Calculated properties

Q: What does HSE06 on r2SCAN geometries give for an O atom (neighbours Zn at 1.94 Å (which has 4 O), In at 2.05 Å (5 O), Zn at 2.16 Å (4 O), In at 2.23 Å (6 O); 2.89 Å from the defect) at an O vacancy holding one H (charge +1; as H on metal; the missing O was bonded to 1 In and 3 Zn; nearest metals Zn at 1.9 Å, Zn at 2.0 Å, Zn at 2.2 Å, In at 2.4 Å and Zn at 3.0 Å) in amorphous In-Zn oxide (In:Zn = 1:1) (remark: such values missed their lab check; a learned potential made the glass)?
A: The ¹⁷O quadrupole coupling constant (C_Q) is -3.90 MHz and the quadrupolar asymmetry is 0.79.

Q: What does HSE06 on r2SCAN geometries give for an O atom (neighbours Zn at 1.79 Å (which has 3 O), In at 2.06 Å (5 O), In at 2.06 Å (5 O); 3.19 Å from the defect) at an O vacancy (charge +2; the missing O was bonded to 2 In, 1 Ga and 1 Zn; nearest metals In at 2.1 Å, In at 2.3 Å, Ga at 2.4 Å, Zn at 2.9 Å and Ga at 3.3 Å) in amorphous phase of In-Ga-Zn-O with 3:1:2 cation stoichiometry (remark: such values missed their lab check; a learned potential made the glass; includes a lasting rearrangement of the glass)?
A: The ¹⁷O quadrupole coupling constant (C_Q) is 5.54 MHz and the quadrupolar asymmetry is 0.28.

Task: estimate the LAK on r2SCAN geometries result for an O atom (bonded to 4 In; 3.10 Å from the defect) at an O vacancy (charge +2; the missing O was bonded to 4 In; nearest metals In at 2.5 Å, In at 2.6 Å, In at 2.6 Å, In at 2.8 Å and In at 3.3 Å) in amorphous form of In₂O₃ (remark: such values missed their lab check; a learned potential made the glass).
Answer: ¹⁷O quadrupole coupling constant (C_Q) -1.72 MHz

Q: What does HSE06 on r2SCAN geometries give for an O atom (bonded to 2 In and 2 Zn; 3.76 Å from the defect) at interstitial H (charge -1; as a hydroxyl; nearest metals Ga at 2.4 Å, In at 2.7 Å, In at 2.9 Å, Zn at 2.9 Å and In at 3.1 Å) in amorphous phase of In-Ga-Zn-O with 2:1:1 cation stoichiometry (remark: such values missed their lab check; a learned potential made the glass; the structure isn't a minimum in HSE06; it may ionize in a larger cell; metals trap two of the electrons, and in HSE06 such forms are almost never as stable as charge +1; includes a lasting rearrangement of the glass)?
A: The ¹⁷O quadrupole coupling constant (C_Q) is 1.83 MHz.

Task: estimate the r2SCAN result for an O atom (bonded to 3 In; 3.59 Å from the defect) at an O vacancy holding one H (charge +1; as H on metal; the missing O was bonded to 1 In, 1 Ga and 1 Zn; nearest metals Ga at 1.6 Å, Zn at 2.0 Å, In at 2.4 Å, Zn at 3.5 Å and Zn at 3.7 Å) in amorphous phase of In-Ga-Zn-O with 2:1:2 cation stoichiometry (remark: such values missed their lab check; a learned potential made the glass).
Answer: ¹⁷O quadrupole coupling constant (C_Q) 3.22 MHz and quadrupolar asymmetry 0.35

Q: What does LAK on r2SCAN geometries give for an O atom (bonded to 1 In and 3 Zn at 1.97 to 2.22 Å) in amorphous In-Zn oxide (In:Zn = 1:3) (defect-free, quenched sample 4) (remark: such values missed their lab check; a learned potential made the glass)?
A: The ¹⁷O quadrupole coupling constant (C_Q) is -2.31 MHz.

Task: estimate the HSE06 on r2SCAN geometries result for an O atom (bonded to 1 In and 2 Ga; 3.28 Å from the defect) at an O vacancy holding two H (charge +2; as one H on metal and a hydroxyl; the missing O was bonded to 2 In and 1 Ga; nearest metals Ga at 1.9 Å, In at 2.0 Å, In at 2.3 Å, Ga at 3.3 Å and Zn at 3.6 Å) in amorphous InGaZnO4 (cooled at 3 K/ps) (remark: such values missed their lab check; a learned potential made the glass).
Answer: ¹⁷O quadrupole coupling constant (C_Q) 6.24 MHz

Task: estimate the HSE06 on r2SCAN geometries result for an O atom (bonded to 2 In and 1 Ga; 1.88 Å from the defect) at interstitial H (charge -1; as a hydroxyl; nearest metals Ga at 2.5 Å, In at 2.6 Å, Ga at 2.8 Å, In at 3.2 Å and In at 3.3 Å) in a-InGaO (In:Ga = 1:1) (remark: such values missed their lab check; a learned potential made the glass; metals trap two of the electrons, and in HSE06 such forms are almost never as stable as charge +1).
Answer: ¹⁷O quadrupole coupling constant (C_Q) -5.00 MHz